Calculated properties

Hf0.5Zr0.5O2 in the tetragonal P42/nmc phase with 37.5% tin substitution on the cation sublattice, unstressed, disorder represented by a single Sn12Hf10Zr10O64 quasirandom cell / DFT (r2SCAN) (remark: not checked against measurements) / computed band gap (counting any defect levels) 3.82 eV
rock-salt Ga0.75Sc0.25N doped with 16.7 at.% Y (cation basis), unstressed, disorder represented by a single Ga28Sc12Y8N48 quasirandom cell / HSE06 on r2SCAN+rVV10 geometries (remark: this method missed its lab check) / computed band gap (counting any defect levels) 2.65 eV
AbA BcB AbA polytype of 3-layer WSe2, atomic planes listed from the bottom, A/B/C for anions and a/b/c for cations / DFT (LDA) (remark: not checked against measurements) / computed band gap 1.10 eV
non-polar orthorhombic (Pbcn) Hf0.5Zr0.5O2 with Sc on 12.5% of the cation sites and Nb on 12.5% of the cation sites, stress-free, one quasi-random Hf12Zr12Sc4Nb4O64 cell / HSE06 on r2SCAN+rVV10 geometries (remark: not checked against measurements) / computed band gap (counting any defect levels) 5.14 eV
Pca2₁ HfO2 with 3.12% Ca on cation sites, compensated by vacancies on 1.56% of O sites, (111) film, -3% biaxial strain, one Hf31CaO63 SQS / HSE06 on r2SCAN+rVV10 geometries (remark: not checked against measurements) / computed band gap (counting any defect levels) 5.30 eV
tetragonal (P42/nmc) ZrO2 with N on 3.12% of the anion sites and compensating vacancies on 1.56% of the O sites, clamped to the polar phase's (111) plane at 0% biaxial strain, in its own lowest orientation, Zr32O61N2 cell / DFT-PBEsol (remark: not checked against measurements) / computed band gap (counting any defect levels) 3.48 eV
perovskite SrTiO3 with 1 Zn and 2 Ta both substituting for Ti per 8 formula units, space group P1, fully optimized lattice, most stable atomic arrangement found / DD-PBE0 on r2SCAN+rVV10 geometries (remark: not checked against measurements; its symmetry isn't settled) / computed band gap 3.08 eV
stack of α-In2Se3-type In2S3 (fourfold side down), α-In2Se3-type In2S3 (fourfold side up) and α-In2Se3-type In2S3 (fourfold side down) (bottom to top) in AbBcA BcAaB AbBcA stacking, atomic planes listed from the bottom, A/B/C for anions and a/b/c for cations / r2SCAN+rVV10 (remark: not checked against measurements) / computed band gap 1.28 eV
monoclinic (P21/c) Hf0.5Zr0.5O2 with Mg on 3.12% of the cation sites, compensating vacancies on 1.56% of the O sites and uncompensated vacancies on 3.12% of the O sites, stress-free, one quasi-random Zr16Hf15MgO61 cell / hybrid DFT (HSE06) (remark: not checked against measurements) / computed band gap (counting any defect levels) 1.60 eV
W-doped polar orthorhombic (Pca2_1) HfO2 with W on 12.5% of the cation sites and compensating vacancies on 6.25% of the cation sites, unstressed, disorder represented by a single Hf26W4O64 quasirandom cell / hybrid DFT (HSE06) (remark: not checked against measurements) / computed band gap (counting any defect levels) 4.42 eV
wurtzite MgO with 6 Be for Mg in 16 formula units, space group P1, fully optimized lattice, most stable atomic arrangement found / HSE06 on r2SCAN+rVV10 geometries (remark: not checked against measurements; the wurtzite cell's phonons weren't tested) / computed band gap 5.81 eV
ilmenite phase of PbSnO3, SG R-3, σij = 0 / HSE06 on r2SCAN+rVV10 geometries (remark: not checked against measurements; the ilmenite-type cell's phonons weren't tested) / computed band gap 4.03 eV
Ce-doped polar orthorhombic Hf0.5Zr0.5O2 (Pca2₁) with Ce on 25% of cation sites, stress-free, single Hf12Zr12Ce8O64 special quasirandom structure, collective polarization reversal through the nonpolar tetragonal intermediate / HSE06 on r2SCAN+rVV10 geometries / computed band gap (at the transition state) 3.83 eV
N:Hf0.5Zr0.5O2 (antipolar Pbca, N on 9.38% of anion sites, compensating V_O on 4.69% of O sites), unstressed, disorder represented by a single Hf16Zr16O55N6 quasirandom cell / DFT-PBEsol (remark: not checked against measurements) / computed band gap (counting any defect levels) 3.16 eV
perovskite-phase CaHfO3, (001)-oriented film under +1% biaxial strain, space group P21/m / r2SCAN+rVV10 (remark: not checked against measurements) / computed band gap 5.04 eV
TiO2 with a rutile-type crystal structure, (101) film strained by 50% of its lattice mismatch with MoO2, P1 phase / DD-PBE0 on r2SCAN+rVV10 geometries (remark: not checked against measurements; its symmetry isn't settled) / computed band gap 3.13 eV